Calculated properties

Formula  Space group  Case  Theory  Remark  Formation energy [eV per atom]
AgCuNi₈  P4/m, #83  -  DFT (PBEsol)  -  0.11
SnAgCs₂Br₅Cl  I4mm, #107  -  PBEsol+D3(BJ)  doubtful: it includes the strain energy of another functional's geometry  -1.40
MnPbZnMgO₆  R3, #146  -  DFT (PBEsol)  -  -1.63
Ge2TiTe4  C2/m  -  DFT (PBEsol)  -  -0.26
ZrAlAgTe₄  I-4, #82  -  hybrid DFT (HSE06)  doubtful: it includes the strain energy of another functional's geometry  -0.55
Ga₆Ni₂Co₃Rh  I4/mmm, #139  -  hybrid DFT (HSE06)  doubtful  -0.46
Y₂SrS₃  P-3m1, #164  P-3m1 atomic arrangement with 17% mixed pairs  WC  doubtful: it includes the strain energy of another functional's geometry  -2.28
ZnCdMg₂Te₄  I-42m, #121  -  DFT (r2SCAN)  -  -0.80
Co₂NbB₄  Immm, #71  -  AM05  doubtful: it includes the strain energy of another functional's geometry  -0.62
Ru8Ag  I4/mmm  -  DFT (r2SCAN)  doubtful: it includes the strain energy of another functional's geometry  0.51
CoPu₂  P-62m, #189  -  DFT (PBEsol)  -  -0.14
CaBF₅  Pmn2₁, #31  -  DFT (PBEsol)  -  -3.30
Hf2MoSiC4  P3m1  -  vdW-DF3-opt2  -  0.01
Al₅N₃As₂  I4/mmm, #139  -  hybrid DFT (HSE06)  doubtful: it includes the strain energy of another functional's geometry  -0.28
C₆H₂B₂Cl₂O₄  P-1, #2  -  DFT (r2SCAN)  doubtful: it includes the strain energy of another functional's geometry  -0.86
In₂Lu₂SeS₅  Cm, #8  -  optPBE-vdW  doubtful: it includes the strain energy of another functional's geometry  -1.35
BiInTe3  R3m  -  DFT (LDA)  -  -0.24
Ba2Cr4As4N  Pmmm  spins ferromagnetic  SCAN+rVV10  doubtful: it includes the strain energy of another functional's geometry  -0.67
RhCaBr₆  R-3, #148  -  DFT (PBEsol)  -  -1.05
Zn2GeSn3O6  Cm  -  hybrid DFT (HSE06)  -  -1.21
C₈H₉N₃O₂Se₂  P-1, #2  -  BEEF-vdW  -  -0.01
ZrTiN₂  C2/m, #12  -  DFT (r2SCAN)  -  -1.93
PbLi₂I₄  Imma, #74  -  hybrid DFT (HSE06)  -  -1.08
Nb3WS6  R3  -  PET-OMat-S (machine-learned potential)  -  -0.82